Simulation summary

According to ωB97X-D3(BJ), the gas-phase abstraction Rh(EtCp)(cod) + OH → Rh(cyclo[CH2CH2CHCHCH2CHCHCH])(EtCp) + H2O (cod: 1,5-cyclooctadiene) has an activation entropy at 298 K and 1 bar (from separated reactants, doublet path) of -145.7 J/(mol K) and a zero-point contribution to the activation enthalpy (from separated reactants, doublet path) of -4.2 kJ/mol.
At the ωB97X-D3(BJ) level, the gas-phase protolysis NbCl5 + CH3C(O)OH → Nb(CH3C(O)O)Cl4 + HCl shows an activation entropy at 298 K and 1 bar (from separated reactants, singlet path) of -153.4 J/(mol K) and a zero-point contribution to the activation enthalpy (from separated reactants, singlet path) of -8.4 kJ/mol.
At the ωB97X-D3(BJ) level, the reaction of InCl3 with PH3 to form In(PH2)Cl2 and HCl in the gas phase shows an activation entropy at 298 K and 1 bar (from separated reactants, singlet path) of -141.4 J/(mol K) and a zero-point contribution to the activation enthalpy (from separated reactants, singlet path) of -3.1 kJ/mol.
According to ωB97X-D3(BJ), the reaction of Sn(CH3)(OH)3 with H2O to form Sn(OH)4 and CH4 in the gas phase has an activation entropy at 298 K and 1 bar (from separated reactants, singlet path) of -165.8 J/(mol K) and a zero-point contribution to the activation enthalpy (from separated reactants, singlet path) of 0.3 kJ/mol.
According to ωB97X-D3(BJ), the reaction of SiHI2OH with H2O to form SiI2(OH)2 and H2 in the gas phase has an activation entropy at 298 K and 1 bar (from separated reactants, singlet path) of -156.5 J/(mol K) and a zero-point contribution to the activation enthalpy (from separated reactants, singlet path) of 0.7 kJ/mol.
According to ωB97X-D3(BJ), the reaction of AlF2I with HI to form AlFI2 and HF in the gas phase has an activation entropy at 298 K and 1 bar (from separated reactants, singlet path) of -140.9 J/(mol K) and a zero-point contribution to the activation enthalpy (from separated reactants, singlet path) of 0.1 kJ/mol.
At the ωB97X-D3(BJ) level, the gas-phase protolysis Ir(EtCp)(CO)2 + N2H4 → Ir(NH2NH)(CO)2 + EtCpH (EtCpH: 1-ethylcyclopentadiene) shows an activation entropy at 298 K and 1 bar (from separated reactants, singlet path) of -171.4 J/(mol K) and a zero-point contribution to the activation enthalpy (from separated reactants, singlet path) of -4.8 kJ/mol.
At the ωB97X-D3(BJ) level, the reaction of AlF3 with HBr to form AlBrF2 and HF in the gas phase shows an activation entropy at 298 K and 1 bar (from separated reactants, singlet path) of -134.0 J/(mol K) and a zero-point contribution to the activation enthalpy (from separated reactants, singlet path) of 0.6 kJ/mol.
At the ωB97X-D3(BJ) level, the vapor-phase ligand metathesis of BBr3 with SiCl(CH3)3 giving BBr2Cl and SiBr(CH3)3 shows an activation entropy at 298 K and 1 bar (from separated reactants, singlet path) of -175.5 J/(mol K) and a zero-point contribution to the activation enthalpy (from separated reactants, singlet path) of 3.2 kJ/mol.
According to ωB97X-D3(BJ) (ωB97X-V for some structures), the gas-phase reaction Ru(cymene) + C6H5OH → RuH(OC6H5)(cymene) (second reactant: a molecular model of a phenolic hydroxyl; surface modeled: an oxidised carbon mask, or a resist; cymene: p-cymene) (remark: another of the model's groups binds in the highest saddle, which may lie too low) has an activation entropy at 298 K and 1 bar (from separated reactants, triplet path) of -200.1 J/(mol K) and a zero-point contribution to the activation enthalpy (from separated reactants, triplet path) of -11.1 kJ/mol.
At the ωB97X-D3(BJ) level, the gas-phase protolysis Ta(CH3)3Cl2 + CH3OH → Ta(CH3O)(CH3)2Cl2 + CH4 shows an activation entropy at 298 K and 1 bar (from separated reactants, singlet path) of -182.0 J/(mol K) and a zero-point contribution to the activation enthalpy (from separated reactants, singlet path) of 2.0 kJ/mol.
According to ωB97X-D3(BJ), the gas-phase protolysis Ru(C2H5)Cp(CO)2 + CH3CH2OH → Ru(CH3CH2O)Cp(CO)2 + C2H6 has an activation entropy at 298 K and 1 bar (from separated reactants, singlet path) of -174.5 J/(mol K) and a zero-point contribution to the activation enthalpy (from separated reactants, singlet path) of -11.1 kJ/mol.
At the ωB97X-D3(BJ) level, Rh(C2H4)2Cp + HBr → Rh(C2H4)2Br + CpH (gas phase) shows an activation entropy at 298 K and 1 bar (from separated reactants, singlet path) of -151.5 J/(mol K) and a zero-point contribution to the activation enthalpy (from separated reactants, singlet path) of 3.2 kJ/mol.
According to ωB97X-D3(BJ), the gas-phase ligand exchange AlH(CH3)2 + Si(CH3)3(N(CH3)2) → Al(N(CH3)2)(CH3)2 + SiH(CH3)3 has an activation entropy at 298 K and 1 bar (from separated reactants, singlet path) of -217.1 J/(mol K) and a zero-point contribution to the activation enthalpy (from separated reactants, singlet path) of 14.8 kJ/mol.
According to PBE0-D3(BJ), the gas-phase reaction Al(iPr-amd)Cl2 → AlHCl2 + CH3CH(CH3)NC(CH3)NC(CH3)CH3 (iPr-amd: N,N'-diisopropylacetamidinate) (remark: the same calculation in ωB97M-V missed its lab check on main-group barriers; the saddle lies below the separated products; a bond opens before this saddle, over an unknown barrier) has an activation entropy at 298 K and 1 bar (one step) of -14 J/(mol K).
At the ωB97X-D3(BJ) level, the vapor-phase ligand metathesis of InH(CH3)2 with SiH4 giving InH2(CH3) and SiH3CH3 shows an activation entropy at 298 K and 1 bar (from separated reactants, singlet path) of -152.0 J/(mol K) and a zero-point contribution to the activation enthalpy (from separated reactants, singlet path) of 10.1 kJ/mol.
According to ωB97X-D3(BJ), the gas-phase ligand exchange Ti(N(CH3)2)2Cl2 + Si2H6 → TiH(N(CH3)2)Cl2 + CH3N(CH3)SiH2SiH3 has an activation entropy at 298 K and 1 bar (from separated reactants, singlet path) of -199.3 J/(mol K) and a zero-point contribution to the activation enthalpy (from separated reactants, singlet path) of 10.4 kJ/mol.
According to ωB97X-D3(BJ), the gas-phase protolysis Ru(CH3)Cp(CO)2 + CH3OH → Ru(CH3O)(CH3)(CO)2 + CpH has an activation entropy at 298 K and 1 bar (from separated reactants, singlet path) of -158.3 J/(mol K) and a zero-point contribution to the activation enthalpy (from separated reactants, singlet path) of -8.6 kJ/mol.
According to ωB97X-D3(BJ), the vapor-phase ligand metathesis of SiH2(OCH3)2 with AlH3 giving SiH3OCH3 and AlH2(CH3O) has an activation entropy at 298 K and 1 bar (from separated reactants, singlet path) of -162.2 J/(mol K) and a zero-point contribution to the activation enthalpy (from separated reactants, singlet path) of 13.8 kJ/mol.
At the ωB97X-D3(BJ) level, the gas-phase protolysis WHCp2Cl + HCl → WCp2Cl2 + H2 shows an activation entropy at 298 K and 1 bar (from separated reactants, singlet path) of -134.3 J/(mol K) and a zero-point contribution to the activation enthalpy (from separated reactants, singlet path) of 0.7 kJ/mol.
At the ωB97X-D3(BJ) level, the reaction of SiCl2F2 with HF to form SiClF3 and HCl in the gas phase shows an activation entropy at 298 K and 1 bar (from separated reactants, singlet path) of -134.9 J/(mol K) and a zero-point contribution to the activation enthalpy (from separated reactants, singlet path) of -3.3 kJ/mol.
At the ωB97X-D3(BJ) level, the reaction of ReCl5 with CH3OH to form Re(CH3O)Cl4 and HCl in the gas phase shows an activation entropy at 298 K and 1 bar (from separated reactants, triplet path) of -160.6 J/(mol K) and a zero-point contribution to the activation enthalpy (from separated reactants, triplet path) of -8.4 kJ/mol.
According to ωB97X-D3(BJ), the gas-phase oxidative addition Ir(CH2CHCH2)(CO)3 + CH4 → IrH(CH2CHCH2)(CH3)(CO)3 has an activation entropy at 298 K and 1 bar (from separated reactants, singlet path) of -121.6 J/(mol K) and a zero-point contribution to the activation enthalpy (from separated reactants, singlet path) of -3.4 kJ/mol.
At the ωB97X-D3(BJ) level, the gas-phase insertion MoCp2Cl2 + SiCl2 → Mo(SiCl3)Cp2Cl (remark: spin-contaminated) shows an activation entropy at 298 K and 1 bar (from separated reactants, singlet path) of -195.1 J/(mol K) and a zero-point contribution to the activation enthalpy (from separated reactants, singlet path) of 1.6 kJ/mol.